Calculated properties

Within TASK, Sn_Zn with added H near the a-Al₂O₃/a-InGaZn₄O₇ interface (at a depth of 6.8 Å in amorphous InGaZn₄O₇ from interface 1) (remark: one site in one model; a metastable level in HSE06; the glass itself may hold the carrier; the same calculation in HSE06 missed its lab check) is found to have an ε(+2/+1) − E_VBM, a-InGaZn₄O₇ of 0.96 eV.
Within TASK, an O vacancy near the interface of amorphous HfO2 on amorphous InGaZn4O7 (2.7 Å into the amorphous InGaZn4O7 from interface 1) (remark: one site in one model; one charge is only metastable; the glass itself may hold the carrier; includes a wider rearrangement of the stack; a lower structure may be missing; the same calculation in HSE06 missed its lab check) is found to have an ε(+2/+1) − E_VBM, a-InGaZn₄O₇ of 2.99 eV.